Simulation summary

## Tl2AgIn3F12 [R-3m]
r²SCAN shifted to the HSE06 gap results
lowest photon energy with direct absorption coefficient α_dir ≥ 1 μm⁻¹: 5.10 eV
calculated offset of the absorption onset above the band gap: 0.16 eV
lowest photon energy with direct absorption coefficient α_dir ≥ 10 μm⁻¹: 5.88 eV
absorption coefficient at 589 nm from direct transitions: 0.00 per μm
limiting efficiency of a 0.5-micrometre-thick solar cell based on the direct absorption spectrum: 0.0 %

## C13H12Cl2N4OS [P-1]
r²SCAN+rVV10 shifted to the HSE06 gap results
lowest photon energy with direct absorption coefficient α_dir ≥ 1 μm⁻¹: 3.96 eV
calculated offset of the absorption onset above the band gap: 0.08 eV
lowest photon energy with direct absorption coefficient α_dir ≥ 10 μm⁻¹: 4.04 eV
absorption coefficient at 589 nm from direct transitions: 0.00 per μm
limiting efficiency of a 0.5-micrometre-thick solar cell based on the direct absorption spectrum: 0.1 %

## K2MnBr2F2 [I4/mmm]
r²SCAN+U shifted to the HSE06 gap results
lowest photon energy with direct absorption coefficient α_dir ≥ 1 μm⁻¹: 5.77 eV
calculated offset of the absorption onset above the band gap: 0.57 eV
lowest photon energy with direct absorption coefficient α_dir ≥ 10 μm⁻¹: 6.41 eV
absorption coefficient at 589 nm from direct transitions: 0.00 per μm
limiting efficiency of a 0.5-micrometre-thick solar cell based on the direct absorption spectrum: 0.0 %

## Mg2TiO2(BO3) [Pbam]
r²SCAN+U shifted to the HSE06 gap results
lowest photon energy with direct absorption coefficient α_dir ≥ 1 μm⁻¹: 3.71 eV
calculated offset of the absorption onset above the band gap: 0.93 eV
lowest photon energy with direct absorption coefficient α_dir ≥ 10 μm⁻¹: 4.75 eV
absorption coefficient at 589 nm from direct transitions: 0.00 per μm
limiting efficiency of a 0.5-micrometre-thick solar cell based on the direct absorption spectrum: 1.3 %

## C3H12B5NO10 [P-1]
r²SCAN+rVV10 shifted to the HSE06 gap results
lowest photon energy with direct absorption coefficient α_dir ≥ 1 μm⁻¹: 8.52 eV
calculated offset of the absorption onset above the band gap: 0.52 eV
lowest photon energy with direct absorption coefficient α_dir ≥ 10 μm⁻¹: 9.19 eV
absorption coefficient at 589 nm from direct transitions: 0.00 per μm
limiting efficiency of a 0.5-micrometre-thick solar cell based on the direct absorption spectrum: 0.0 %

## Cs2Ca3F8 [C2/m]
r²SCAN shifted to the HSE06 gap results
lowest photon energy with direct absorption coefficient α_dir ≥ 1 μm⁻¹: 8.26 eV
calculated offset of the absorption onset above the band gap: 0.20 eV
lowest photon energy with direct absorption coefficient α_dir ≥ 10 μm⁻¹: 9.84 eV
absorption coefficient at 589 nm from direct transitions: 0.00 per μm
limiting efficiency of a 0.5-micrometre-thick solar cell based on the direct absorption spectrum: 0.0 %

## RbLi2BiI6 [R-3]
r²SCAN+rVV10 shifted to the HSE06 gap results
lowest photon energy with direct absorption coefficient α_dir ≥ 1 μm⁻¹: 3.82 eV
calculated offset of the absorption onset above the band gap: 0.13 eV
lowest photon energy with direct absorption coefficient α_dir ≥ 10 μm⁻¹: 3.83 eV
absorption coefficient at 589 nm from direct transitions: 0.00 per μm
limiting efficiency of a 0.5-micrometre-thick solar cell based on the direct absorption spectrum: 0.2 %

## MnIn2F6 [P-1]
r²SCAN+U shifted to the HSE06 gap results
lowest photon energy with direct absorption coefficient α_dir ≥ 1 μm⁻¹: 3.84 eV
calculated offset of the absorption onset above the band gap: 0.29 eV
lowest photon energy with direct absorption coefficient α_dir ≥ 10 μm⁻¹: 4.38 eV
absorption coefficient at 589 nm from direct transitions: 0.00 per μm
limiting efficiency of a 0.5-micrometre-thick solar cell based on the direct absorption spectrum: 0.2 %

## CsZnGaBr4 [P21/m]
r²SCAN+rVV10 shifted to the HSE06 gap results
lowest photon energy with direct absorption coefficient α_dir ≥ 1 μm⁻¹: 4.02 eV
calculated offset of the absorption onset above the band gap: 0.04 eV
lowest photon energy with direct absorption coefficient α_dir ≥ 10 μm⁻¹: 4.48 eV
absorption coefficient at 589 nm from direct transitions: 0.00 per μm
limiting efficiency of a 0.5-micrometre-thick solar cell based on the direct absorption spectrum: 0.0 %

## MgHgBr2 [R-3m]
r²SCAN+rVV10 shifted to the HSE06 gap results
lowest photon energy with direct absorption coefficient α_dir ≥ 1 μm⁻¹: 3.07 eV
calculated offset of the absorption onset above the band gap: 0.47 eV
lowest photon energy with direct absorption coefficient α_dir ≥ 10 μm⁻¹: 3.07 eV
absorption coefficient at 589 nm from direct transitions: 0.00 per μm
limiting efficiency of a 0.5-micrometre-thick solar cell based on the direct absorption spectrum: 3.1 %

## SrGd2O4 [Pnma]
r²SCAN shifted to the HSE06 gap results
lowest photon energy with direct absorption coefficient α_dir ≥ 1 μm⁻¹: 5.28 eV
calculated offset of the absorption onset above the band gap: 0.21 eV
lowest photon energy with direct absorption coefficient α_dir ≥ 10 μm⁻¹: 5.87 eV
absorption coefficient at 589 nm from direct transitions: 0.00 per μm
limiting efficiency of a 0.5-micrometre-thick solar cell based on the direct absorption spectrum: 0.0 %

## (H3O)HSO4 (sulfuric acid monohydrate) [P2_1/c]
r²SCAN+rVV10 shifted to the HSE06 gap results
lowest photon energy with direct absorption coefficient α_dir ≥ 1 μm⁻¹: 8.97 eV
calculated offset of the absorption onset above the band gap: 1.09 eV
lowest photon energy with direct absorption coefficient α_dir ≥ 10 μm⁻¹: 9.90 eV
absorption coefficient at 589 nm from direct transitions: 0.00 per μm
limiting efficiency of a 0.5-micrometre-thick solar cell based on the direct absorption spectrum: 0.0 %

## C20H18F4N2NiO6 [P-1]
r²SCAN+rVV10 shifted to the HSE06 gap results
lowest photon energy with direct absorption coefficient α_dir ≥ 1 μm⁻¹: 4.92 eV
calculated offset of the absorption onset above the band gap: 0.29 eV
lowest photon energy with direct absorption coefficient α_dir ≥ 10 μm⁻¹: 5.61 eV
absorption coefficient at 589 nm from direct transitions: 0.00 per μm
limiting efficiency of a 0.5-micrometre-thick solar cell based on the direct absorption spectrum: 0.0 %

## KLiReBr6 [P-31c]
r²SCAN+rVV10 shifted to the HSE06 gap results
lowest photon energy with direct absorption coefficient α_dir ≥ 1 μm⁻¹: 2.96 eV
calculated offset of the absorption onset above the band gap: 0.10 eV
lowest photon energy with direct absorption coefficient α_dir ≥ 10 μm⁻¹: 3.10 eV
absorption coefficient at 589 nm from direct transitions: 0.00 per μm
limiting efficiency of a 0.5-micrometre-thick solar cell based on the direct absorption spectrum: 3.9 %

## Rb2CrCl3F [Immm]
r²SCAN+U+rVV10 shifted to the HSE06 gap results
lowest photon energy with direct absorption coefficient α_dir ≥ 1 μm⁻¹: 3.23 eV
calculated offset of the absorption onset above the band gap: 0.53 eV
lowest photon energy with direct absorption coefficient α_dir ≥ 10 μm⁻¹: 3.41 eV
absorption coefficient at 589 nm from direct transitions: 0.00 per μm
limiting efficiency of a 0.5-micrometre-thick solar cell based on the direct absorption spectrum: 2.1 %

## Sr5Nb4O15 [P-3c1]
r²SCAN shifted to the HSE06 gap results
lowest photon energy with direct absorption coefficient α_dir ≥ 1 μm⁻¹: 4.58 eV
calculated offset of the absorption onset above the band gap: 0.19 eV
lowest photon energy with direct absorption coefficient α_dir ≥ 10 μm⁻¹: 4.93 eV
absorption coefficient at 589 nm from direct transitions: 0.00 per μm
limiting efficiency of a 0.5-micrometre-thick solar cell based on the direct absorption spectrum: 0.0 %

## GaH2(BH4) (gallaborane) [C2/c]
r²SCAN+rVV10 shifted to the HSE06 gap results
lowest photon energy with direct absorption coefficient α_dir ≥ 1 μm⁻¹: 6.40 eV
calculated offset of the absorption onset above the band gap: 0.25 eV
lowest photon energy with direct absorption coefficient α_dir ≥ 10 μm⁻¹: 6.69 eV
absorption coefficient at 589 nm from direct transitions: 0.00 per μm
limiting efficiency of a 0.5-micrometre-thick solar cell based on the direct absorption spectrum: 0.0 %

## C4H5N3O5 [P-1]
r²SCAN+rVV10 shifted to the HSE06 gap results
lowest photon energy with direct absorption coefficient α_dir ≥ 1 μm⁻¹: 3.67 eV
calculated offset of the absorption onset above the band gap: 0.06 eV
lowest photon energy with direct absorption coefficient α_dir ≥ 10 μm⁻¹: 3.72 eV
absorption coefficient at 589 nm from direct transitions: 0.00 per μm
limiting efficiency of a 0.5-micrometre-thick solar cell based on the direct absorption spectrum: 0.6 %

## K2HgBrCl3 [R-3m]
r²SCAN+rVV10 shifted to the HSE06 gap results
lowest photon energy with direct absorption coefficient α_dir ≥ 1 μm⁻¹: 3.92 eV
calculated offset of the absorption onset above the band gap: 0.04 eV
lowest photon energy with direct absorption coefficient α_dir ≥ 10 μm⁻¹: 4.68 eV
absorption coefficient at 589 nm from direct transitions: 0.00 per μm
limiting efficiency of a 0.5-micrometre-thick solar cell based on the direct absorption spectrum: 0.1 %

## GdMo2SbO9 [C2/c]
r²SCAN shifted to the HSE06 gap results
lowest photon energy with direct absorption coefficient α_dir ≥ 1 μm⁻¹: 4.35 eV
calculated offset of the absorption onset above the band gap: 0.12 eV
lowest photon energy with direct absorption coefficient α_dir ≥ 10 μm⁻¹: 4.56 eV
absorption coefficient at 589 nm from direct transitions: 0.00 per μm
limiting efficiency of a 0.5-micrometre-thick solar cell based on the direct absorption spectrum: 0.0 %

## RbU2O6 [Imma]
r²SCAN+U shifted to the HSE06 gap results
lowest photon energy with direct absorption coefficient α_dir ≥ 1 μm⁻¹: 2.88 eV
calculated offset of the absorption onset above the band gap: 0.01 eV
lowest photon energy with direct absorption coefficient α_dir ≥ 10 μm⁻¹: 4.51 eV
absorption coefficient at 589 nm from direct transitions: 0.00 per μm
limiting efficiency of a 0.5-micrometre-thick solar cell based on the direct absorption spectrum: 1.8 %

## Sc(OH)3 (scandium hydroxide) [R-3]
r²SCAN shifted to the HSE06 gap results
lowest photon energy with direct absorption coefficient α_dir ≥ 1 μm⁻¹: 7.27 eV
calculated offset of the absorption onset above the band gap: 0.11 eV
lowest photon energy with direct absorption coefficient α_dir ≥ 10 μm⁻¹: 7.37 eV
absorption coefficient at 589 nm from direct transitions: 0.00 per μm
limiting efficiency of a 0.5-micrometre-thick solar cell based on the direct absorption spectrum: 0.0 %

## NaTl3W2O8 [P-3m1]
r²SCAN shifted to the HSE06 gap results
lowest photon energy with direct absorption coefficient α_dir ≥ 1 μm⁻¹: 4.83 eV
calculated offset of the absorption onset above the band gap: 0.37 eV
lowest photon energy with direct absorption coefficient α_dir ≥ 10 μm⁻¹: 4.99 eV
absorption coefficient at 589 nm from direct transitions: 0.00 per μm
limiting efficiency of a 0.5-micrometre-thick solar cell based on the direct absorption spectrum: 0.0 %

## SiH3I [P2_1/c]
r²SCAN+rVV10 shifted to the HSE06 gap results
lowest photon energy with direct absorption coefficient α_dir ≥ 1 μm⁻¹: 5.27 eV
calculated offset of the absorption onset above the band gap: 0.17 eV
lowest photon energy with direct absorption coefficient α_dir ≥ 10 μm⁻¹: 5.35 eV
absorption coefficient at 589 nm from direct transitions: 0.00 per μm
limiting efficiency of a 0.5-micrometre-thick solar cell based on the direct absorption spectrum: 0.0 %

## NaCeVF6 [P-31c]
r²SCAN+U shifted to the HSE06 gap results
lowest photon energy with direct absorption coefficient α_dir ≥ 1 μm⁻¹: 3.72 eV
calculated offset of the absorption onset above the band gap: 0.02 eV
lowest photon energy with direct absorption coefficient α_dir ≥ 10 μm⁻¹: 3.72 eV
absorption coefficient at 589 nm from direct transitions: 0.00 per μm
limiting efficiency of a 0.5-micrometre-thick solar cell based on the direct absorption spectrum: 0.4 %

## Tl3Mg2CdF9 [P-3m1]
r²SCAN shifted to the HSE06 gap results
lowest photon energy with direct absorption coefficient α_dir ≥ 1 μm⁻¹: 5.10 eV
calculated offset of the absorption onset above the band gap: 0.05 eV
lowest photon energy with direct absorption coefficient α_dir ≥ 10 μm⁻¹: 5.29 eV
absorption coefficient at 589 nm from direct transitions: 0.00 per μm
limiting efficiency of a 0.5-micrometre-thick solar cell based on the direct absorption spectrum: 0.0 %

## C17H16O4S [Cc]
r²SCAN+rVV10 shifted to the HSE06 gap results
lowest photon energy with direct absorption coefficient α_dir ≥ 1 μm⁻¹: 4.44 eV
calculated offset of the absorption onset above the band gap: 0.01 eV
lowest photon energy with direct absorption coefficient α_dir ≥ 10 μm⁻¹: 4.62 eV
absorption coefficient at 589 nm from direct transitions: 0.00 per μm
limiting efficiency of a 0.5-micrometre-thick solar cell based on the direct absorption spectrum: 0.0 %

## KNa2PuI6 [R3]
r²SCAN+rVV10 shifted to the HSE06 gap results
lowest photon energy with direct absorption coefficient α_dir ≥ 1 μm⁻¹: 3.76 eV
calculated offset of the absorption onset above the band gap: 0.88 eV
lowest photon energy with direct absorption coefficient α_dir ≥ 10 μm⁻¹: 5.26 eV
absorption coefficient at 589 nm from direct transitions: 0.00 per μm
limiting efficiency of a 0.5-micrometre-thick solar cell based on the direct absorption spectrum: 1.0 %

## BiClF2 [Cmcm]
r²SCAN shifted to the HSE06 gap + spin-orbit coupling results
lowest photon energy with direct absorption coefficient α_dir ≥ 1 μm⁻¹: 3.84 eV
calculated offset of the absorption onset above the band gap: 0.07 eV
lowest photon energy with direct absorption coefficient α_dir ≥ 10 μm⁻¹: 3.92 eV
absorption coefficient at 589 nm from direct transitions: 0.00 per μm
limiting efficiency of a 0.5-micrometre-thick solar cell based on the direct absorption spectrum: 0.2 %

## Cs4LaCe3S8 [R-3m]
r²SCAN+rVV10 shifted to the HSE06 gap results
lowest photon energy with direct absorption coefficient α_dir ≥ 1 μm⁻¹: 2.97 eV
calculated offset of the absorption onset above the band gap: 0.11 eV
lowest photon energy with direct absorption coefficient α_dir ≥ 10 μm⁻¹: 5.24 eV
absorption coefficient at 589 nm from direct transitions: 0.00 per μm
limiting efficiency of a 0.5-micrometre-thick solar cell based on the direct absorption spectrum: 4.3 %

## SrLaO2Br [Cmcm]
r²SCAN shifted to the HSE06 gap results
lowest photon energy with direct absorption coefficient α_dir ≥ 1 μm⁻¹: 4.51 eV
calculated offset of the absorption onset above the band gap: 0.25 eV
lowest photon energy with direct absorption coefficient α_dir ≥ 10 μm⁻¹: 5.85 eV
absorption coefficient at 589 nm from direct transitions: 0.00 per μm
limiting efficiency of a 0.5-micrometre-thick solar cell based on the direct absorption spectrum: 0.0 %

## RbBaCuCl4 [P2_1/m]
r²SCAN+rVV10 shifted to the HSE06 gap results
lowest photon energy with direct absorption coefficient α_dir ≥ 1 μm⁻¹: 4.69 eV
calculated offset of the absorption onset above the band gap: 0.31 eV
lowest photon energy with direct absorption coefficient α_dir ≥ 10 μm⁻¹: 5.56 eV
absorption coefficient at 589 nm from direct transitions: 0.00 per μm
limiting efficiency of a 0.5-micrometre-thick solar cell based on the direct absorption spectrum: 0.0 %